First-principles data

Calculations on S on C's site next to interstitial N in 4H-SiC [P63mc] (on the hexagonal site of C, net spin 0 μB at charge +1 and 1 μB at charge 0, in a metastable form at charge 0) with r2SCAN + one-dimensional multiphonon theory with HSE06 coupling (remark: one charge is never the lowest (negative U); from an extrapolated curve; near or past the s-wave limit, so it only shows fast capture; such values missed their lab check badly, and real capture can be far faster) yield a direct non-radiative multiphonon capture cross-section for electrons at 300 K, defect initially in charge state +1 of 1.6e-13 cm².
Calculations on P21/c ZrO2 with 12.5% of the cations replaced by Tb, charge-balanced by O vacancies at 3.12% site concentration (zero pressure, one Zr28Tb4O62 SQS) with r²SCAN (remark: not checked against measurements) yield a shortest cell edge in the pseudocubic setting of 5.201 Å, an intermediate pseudocubic lattice constant of 5.249 Å and a length of the longest pseudocubic cell edge of 5.358 Å.
Calculations on the reaction AsH2C(CH3)3(g) → AsHC(CH3)3* + H* (dissociative adsorption; AsHC(CH3)3 goes to the Ga atom and H to the Sb atom) at two bonded surface atoms (bare Ga and bare Sb) on GaSb(110) surface without adsorbates (slab model with a 1.58 nm² lateral cell) with transition-state theory on ωB97M-V//r2SCAN+rVV10 (remark: r2SCAN+rVV10 missed its lab check on barriers) yield a log10 of the rate constant in s⁻¹ from the adsorbed state at 400 °C of 1.5, a log10 of the rate constant in s⁻¹ from the adsorbed state at 550 °C of 3.6 and a log10 of the rate constant in s⁻¹ from the adsorbed state at 700 °C of 5.0.
With HSE, we obtain for Hf_Al-O_i in sapphire (Al2O3) (charge +2, spin 1/2, about C1 symmetry, nucleus: O with 4 Al at 1.89 to 1.95 Å, 2.27 Å from the atom with the most spin) a p-orbital spin population in the atom's PAW sphere of 0.037 electrons.
With RPBE//rev-vdW-DF2, we obtain for the reaction Mo(CH2CHCH2)Cp(CO)2* → Mo(CH2CHCH2)Cp(CO)* + CO* on Mo(110) precovered with 9.1 CO per nm² (slab area 1.75 × 10⁻¹⁴ cm² per cell) a change in apparent activation energy relative to the clean surface, both measured from the gas phase of 4.93 eV.
With optB86b-vdW on r2SCAN geometries, we obtain for potassium diffusing by the vacancy mechanism in TaC [Fm-3m, no. 225] (on the Ta sublattice, in a pair with one Ta vacancy) (remark: the same calculation in r2SCAN missed its lab check) a Q at fixed vacancy concentration of 5.48 eV.
With r2SCAN+rVV10, we obtain for the etch step CH3F(g) → CH3 (on 2 Ni) + F (on 2 Ni) (CH3F breaking its C-F bond) on clean Ni(100) surface (periodic surface cell, 0.96 nm² in area) (remark: not checked against measurements; a lower path may exist) a forward activation barrier starting from the adsorbed reactant of 0.88 eV, a TS energy relative to separated reactants of 0.47 eV, an activation barrier in the reverse direction of 2.37 eV and an overall barrier height, max(Ej − Ei) for state j after state i of 0.88 eV.
With r2SCAN+rVV10, we obtain for a top Si atom (originally bonded to 4 O) carrying 2 HCOO (the surface has 2 H on its O atoms) on amorphous SiO2 presenting 1.4 free OH per nm² (periodic surface cell, 1.45 nm² in area) (remark: a state may be metastable; another Si also takes a fifth neighbour, which the equation doesn't show; one patch of a glass that a learned potential made; the site is in a strained three-membered ring; the surface is metastable, as it has a lower form) an outward movement of the Si atom of 1.12 Å and a CN of Si to the surface (remaining bonds, excluding ligands) of 1.
With DFT-LDA, we obtain for Pca2₁ Hf0.5Zr0.5O2 with Ge on 3.12% and Ce on 3.12% of the cation sites (stress-free, single Hf15Zr15GeCeO64 special quasirandom structure, collective polarization reversal through the nonpolar tetragonal intermediate) (remark: not checked against measurements) a ferroelectric switching barrier of 32.9 meV per formula unit, a total energy change on polarization reversal with the dopant configuration frozen of -4.5 meV per formula unit and a switched charge density along c divided by two (Ps) of 51.5 μC cm⁻².
With RPBE//rev-vdW-DF2, we obtain for Ni(dmap)2 adsorbed on Ni/Si-terminated NiSi(111) precovered with 13.0 Si per nm² (1.54 nm² cell, dmap: 1-dimethylamino-2-propoxide) (remark: the same calculation in rev-vdW-DF2 missed its lab check on clean surfaces; the search may have missed a lower arrangement of the layer) a surface binding energy of the adsorbate, Eb (negative if bound) of -0.25 eV.
With r2SCAN+rVV10, we obtain for a gain peak (mostly the O-H stretch of hydrogen-bonded OH bonded to two Hf; the lower in wavenumber of 2 such) in the infrared difference spectrum (after less before, reacting groups only, field normal to the surface, 20 cm-1 line width) of the step O-H* + Si2Cl6 → O-Si(SiCl3)Cl2* + HCl (SiCl3 = trichlorosilyl) on hydroxylated m-HfO2(-111) surface (OH coverage: 2.3 nm⁻² terminal, 2.3 nm⁻² bridging) (computational cell 1.3 nm² in area) (remark: such values missed their lab check in r2SCAN+rVV10; the product may have lower forms) a harmonic vibrational wavenumber ν̃ of 3249 1/cm.
Calculations on a hydroxyl's O at interstitial H (charge +1) in a-In–Ga–Zn–O with cation ratio In:Ga:Zn = 4:1:1 with r2SCAN with half a core hole (remark: such values missed their lab check; a learned potential made the glass; some sites aren't minima in HSE06; some sites include a lasting rearrangement of the glass) yield a ΔE_onset (O K-edge XAS, same atom with defect minus without, max over 30 sites) of 2.59 eV, a site-to-site variation in the shift of the oxygen K-edge onset (1σ, 30 sites) of 0.39 eV, an O K-edge XANES onset-energy shift relative to the defect-free host at the same atom, averaged over the 4 sites coordinated by 2 In of 2.06 eV, an O K-edge XAS onset shift vs. the same atom without the defect (mean of the 4 sites with 2 In and 1 Ga nearest neighbors) of 2.04 eV, an O K-edge XAS onset shift vs. the same atom without the defect (mean of the 6 sites with 2 In and 1 Zn nearest neighbors) of 1.86 eV and an O K-edge XANES onset-energy shift relative to the defect-free host at the same atom, averaged over the 11 sites coordinated by 3 In of 2.07 eV.
Calculations on Si–Ge bond oxidation in SiH2(GeH3)-GeH3 (SiGe model cluster) by aqueous HO2⁻ (no further explicit waters, etchant at 1 mol/L, an alternative to the lowest path found, multistep oxidation) with PBE0-D3(BJ)/SMD//B3LYP-D4 (remark: this method missed its lab check; rough, as a constrained structure stands in for a saddle; with so few waters the barrier may be far off; ωB97M-V's barriers for Ge and SiGe are far above those from measured etch rates) yield a free energy of activation ΔG_act (25 °C, max. rise from reactants or any prior minimum) of 42.3 kJ mol⁻¹.
Calculations on the transition state for protolytic elimination of HCl from Ti(CH3)Cl3 + HN(CH3)2 to form Ti(N(CH3)2)(CH3)Cl2 in the gas phase (on the singlet potential energy surface) with ωB97X-D3(BJ) yield a r(H–Cl) for the bond being formed of 1.44 Å and a H–Cl Mayer bond order (forming bond) of 0.70.
Calculations on a RuAl(001)/KNbO3(001)/RuAl(001) capacitor (P4mm film, Ru-terminated electrodes) under short-circuit boundary conditions (16 cation planes, lower termination NbO2, upper termination KO, CsCl-structured RuAl electrodes epitaxially strained to the film, no intermixing, single domain, P away from the lower interface) with TASK on r2SCAN+rVV10 geometries (remark: not checked against measurements; the electrode is strained by up to 5.8%; sensitive to the k-mesh; carriers spilled into the film in r2SCAN+rVV10, so barriers and fields reflect a pinned band edge, not the interface) yield an out-of-plane electric field E_film (negative if opposed to the polarization P) of -3.1 MV/cm.
Calculations on Zn on Si's site in IrSi [Pnma] with r²SCAN (remark: not checked against measurements) yield a solution energy of Zn relative to bulk Zn and bulk Si of 1.64 eV.
Calculations on bulk InP (F-43m) in which 1.56% of the indium sites are occupied by gallium (impurity density 3.1×10²⁰ cm⁻³) (ordered doping with neutral centers, lattice parameters constrained to undoped r2SCAN+rVV10 values, excluding spin-orbit coupling) with r²SCAN (remark: not checked against measurements) yield a root-mean-square matrix element for electron scattering by dopants, multiplied by the cell volume, at wavevector transfer 0.93 Å⁻¹ and 0.88 eV from the band edge of 60 eV Å³.
Calculations on a top Ga atom (originally bonded to 5 F) carrying 2 Me2amd (the surface has 2 F fewer; Me2amd = N,N'-dimethylacetamidinate) on amorphous GaF3 (1.39 nm² cell) with r2SCAN+rVV10 (remark: one site of one small amorphous model) yield a QTAIM charge of the Ga atom of 1.93 e, a net Bader charge of all ligands of -0.81 e, an outward movement of the Ga atom of 0.60 Å, a bond length from the Ga atom to its nearest bonded surface atom of 1.94 Å and a CN of Ga to the surface (remaining bonds, excluding ligands) of 2.
With rev-vdW-DF2, we obtain for inward diffusion of H at the Co/Si-terminated CoSi2(110) surface (the most weakly bound atom of an adsorbed layer of 9.9 H atoms/nm² (8 per cell), with the others left on the surface, from its most stable site up to 2.15 Å deep to that 2.15 to 4.3 Å deep) (remark: not checked against measurements) a ZPE-uncorrected overall barrier of 0.29 eV, a ΔE_ZPE (transition state minus initial state) of -0.02 eV and a preexponential factor A at 300 °C of 8.6e+12 s⁻¹.
With GGA-PBEsol, we obtain for F atom adsorption on the (111) surface of Co [Fm-3m, no. 225] (surface: vicinal (332) (unreconstructed), step: B (close-packed, triangular microfacet), terrace width: 11.3 Å, coverage: 1 F/7.3 Å of step, site: mid-terrace fcc hollow, coordination: 3 Co_terrace) a Δz above the unrelaxed top layer of the terrace of 1.46 Å and a nearest F–Co separation of 2.04 Å.
Calculations on the reaction chd* → cyclo[CH2CHCHCHCHCH]* + H* on Mo/Si-terminated tetragonal MoSi2(110) (chd: 1,3-cyclohexadiene) with harmonic transition-state theory on rev-vdW-DF2 (remark: this method missed its lab check on barriers; the barrier may be too low, as DFT didn't follow the whole path) yield a decadic logarithm of the forward rate coefficient in s⁻¹ at 200 °C of 3.2, a decadic logarithm of the forward rate coefficient in s⁻¹ at 300 °C of 5.0, a decadic logarithm of the forward rate coefficient in s⁻¹ at 400 °C of 6.2, a log10 of the reverse rate constant in s⁻¹ at 300 °C, per site at unit coverages of 6.7 and a log10 of the reactive sticking coefficient at 300 °C of 0.0.
Calculations on N2H4* dissociation to NH2NH* and H* on the Rh(211) surface with 1.7 preadsorbed EtCp ligands per nm² (slab area 1.78 × 10⁻¹⁴ cm² per cell) with optB88-vdW//rev-vdW-DF2 (remark: the same calculation in rev-vdW-DF2 missed its lab check on clean surfaces' barriers; the clean surface's cell may differ in width) yield a change in apparent activation energy relative to the clean surface, both measured from the gas phase of 0.25 eV.
With HISS, we obtain for P_Si in ZrSiO4 [I4_1/amd, no. 141] (N↑ − N↓ equivalent to 1 μB at q = 0 and 0 μB at q = -1, higher-lying local minimum at q = 0) (remark: one charge is never the lowest (negative U); it has rearranged away from the named sites; this method missed its lab check) an acceptor ionization energy (0/-1) of 5.34 eV and a (0/-1) CTL below the CBM of 2.07 eV.
With r²SCAN, we obtain for a Zn atom (bonded to 4 O; 3.50 Å from the defect) at interstitial H (charge +1; as a hydroxyl; nearest metals Zn at 2.4 Å, Zn at 2.4 Å, Zn at 2.4 Å, Zn at 2.7 Å and Ga at 2.7 Å) in Ga-Zn-O in the amorphous phase (Ga:Zn at. ratio 1:1) (remark: such values missed their lab check; a learned potential made the glass; the sign means little, as η is near 1) a zinc-67 quadrupolar coupling C_Q of -14.9 MHz and an asymmetry parameter of the nuclear quadrupole interaction of 0.90.